Simulation summary

[LDA] CrMn3 (space group #221): density of states within about 0.2 eV of the Fermi energy = 1.254 states/eV per atom, average Fermi velocity = 4.189 10⁵ m/s
[WC] Ce4CuPt3In2 (space group #38): density of states within about 0.2 eV of the Fermi energy = 1.924 states/eV per atom
[AM05] V2Pt3 (space group #71), (100)-plane biaxial strain: +3%, cell clamped out of plane: density of states within about 0.2 eV of the Fermi energy = 0.878 states/eV per atom
[optPBE-vdW] Zr5Ni4Al (space group P4/m): density of states within about 0.2 eV of the Fermi energy = 0.713 states/eV per atom
[PBEsol] Lu3ScHfN4 (space group Cm), +3% shear strain between [010] and [100]: density of states within about 0.2 eV of the Fermi energy = 0.294 states/eV per atom, E_strain = 4.136 meV atom⁻¹, τ_shear = 3.225 GPa
[vdW-DF-cx] AgCu (space group #166), +1.5% [0001] uniaxial strain, lateral dimensions fixed: density of states within about 0.2 eV of the Fermi energy = 0.286 states/eV per atom, average Fermi velocity = 12.26 10⁵ m/s, E_strain = 2.128 meV atom⁻¹, uniaxial stress (+ tensile, − compressive) = 3.223 GPa
[SCAN+rVV10] body-centered cubic gold: density of states within about 0.2 eV of the Fermi energy = 0.266 states/eV per atom, average Fermi velocity = 14.74 10⁵ m/s
[optPBE-vdW] Ru3Mo4 (space group I4/mmm), on the lattice of W3Mo4: density of states within about 0.2 eV of the Fermi energy = 1.309 states/eV per atom
[LDA] ZrNbO4 (space group #119): density of states within about 0.2 eV of the Fermi energy = 0.786 states/eV per atom
[PBEsol] Y4CNS2 (space group #10): density of states within about 0.2 eV of the Fermi energy = 0.210 states/eV per atom
[r2SCAN] NbRhCo4 (space group #216), ↑↑ spin arrangement: density of states within about 0.2 eV of the Fermi energy = 1.038 states/eV per atom, electron spin polarization in an energy window around E_F = -57.49 %, maximum site-projected spin moment = 1.851 μB
[MS-PBEl] Ir7Al3 (space group C2/m), +1% biaxial strain in the (010) plane: density of states within about 0.2 eV of the Fermi energy = 0.552 states/eV per atom
[MS-PBEl] Zn2CoSn (space group #194): density of states within about 0.2 eV of the Fermi energy = 0.351 states/eV per atom
[PBEsol] La2YBiTe2 (space group #44), under uniaxial strain of -1.2% in the [001] direction: density of states within about 0.2 eV of the Fermi energy = 0.549 states/eV per atom, E_strain = 0.725 meV atom⁻¹, uniaxial stress (+ tensile, − compressive) = -0.591 GPa
[PBEsol] C40 titanium disilicide: density of states within about 0.2 eV of the Fermi energy = 0.413 states/eV per atom, isotropic shear modulus μ (Hill approximation) = 123.2 GPa, modulus of elasticity (Hill average) = 292.2 GPa, c11 = 341.3 GPa, c12 = 58.32 GPa, c13 = 45.48 GPa [experiment: TiSi2 (Fddd): shear modulus = 115 GPa, Young's modulus = 260 GPa]
[PBEsol] BaNiBr6 (space group #166): density of states within about 0.2 eV of the Fermi energy = 0.368 states/eV per atom
[r2SCAN] Eu2Co3RuSi4 (space group #21), under uniaxial strain of +1% in the [010] direction: density of states within about 0.2 eV of the Fermi energy = 0.815 states/eV per atom, electron spin polarization in an energy window around E_F = 56.07 %, maximum site-projected spin moment = 6.715 μB
[PBEsol] Zr2Se3 (space group #148): density of states within about 0.2 eV of the Fermi energy = 0.426 states/eV per atom
[optB88-vdW] LaAu (space group Pnma): density of states within about 0.2 eV of the Fermi energy = 0.874 states/eV per atom
[revTPSS] PtCu3 (space group #25): density of states within about 0.2 eV of the Fermi energy = 0.355 states/eV per atom
[r2SCAN] CaCd (space group #62): density of states within about 0.2 eV of the Fermi energy = 0.772 states/eV per atom
[r2SCAN] Pb4HgTe5 (space group I4/mmm) (remark: doubtful: the average over energy may be far from the value at the Fermi level itself, and can even change the other way): density of states within about 0.2 eV of the Fermi energy = 0.142 states/eV per atom
[r2SCAN] CoMn (space group #156): density of states within about 0.2 eV of the Fermi energy = 1.039 states/eV per atom, average Fermi velocity = 2.442 10⁵ m/s, electron spin polarization in an energy window around E_F = 13.80 %, maximum site-projected spin moment = 2.774 μB
[optB86b-vdW] Nb3Ru2Mo4 (space group P-3m1) (remark: doubtful): density of states within about 0.2 eV of the Fermi energy = 1.029 states/eV per atom
[PBEsol] SrO4 (strontium superoxide) (space group #15), [100]–[010] shear strain: +1.2%: density of states within about 0.2 eV of the Fermi energy = 1.060 states/eV per atom, E_strain = 0.097 meV atom⁻¹, τ_shear = 0.225 GPa
[LDA] InB4P2As3 (space group #44): density of states within about 0.2 eV of the Fermi energy = 0.109 states/eV per atom
[PBEsol] CoPd2Zn (space group #99): density of states within about 0.2 eV of the Fermi energy = 0.800 states/eV per atom, average Fermi velocity = 3.119 10⁵ m/s, electron spin polarization in an energy window around E_F = -53.16 %, maximum site-projected spin moment = 1.589 μB, MCA energy (positive for easy-axis anisotropy) = 0.091 meV atom⁻¹, K_u = 1.114 MJ/m³
[WC] Fe6GaSi (space group #187): density of states within about 0.2 eV of the Fermi energy = 0.712 states/eV per atom, electron spin polarization in an energy window around E_F = -20.52 %, maximum site-projected spin moment = 2.119 μB
[r2SCAN] Mo3MnGa2C2 (space group #156): density of states within about 0.2 eV of the Fermi energy = 0.519 states/eV per atom, electron spin polarization in an energy window around E_F = -3.59 %, maximum site-projected spin moment = 2.808 μB
[PBEsol] KPbTa2O6 (space group #225), under uniaxial strain of +1% in the [110] direction: density of states within about 0.2 eV of the Fermi energy = 0.246 states/eV per atom, E_strain = 0.719 meV atom⁻¹, uniaxial stress (+ tensile, − compressive) = 1.913 GPa
[MS-PBEl] Zr3Te2 (space group #139), (001)-plane biaxial strain: +3%, cell clamped out of plane: density of states within about 0.2 eV of the Fermi energy = 0.506 states/eV per atom
[PBEsol] ordered Sn0.5Ge0.5Pb2 (space group #8): density of states within about 0.2 eV of the Fermi energy = 0.226 states/eV per atom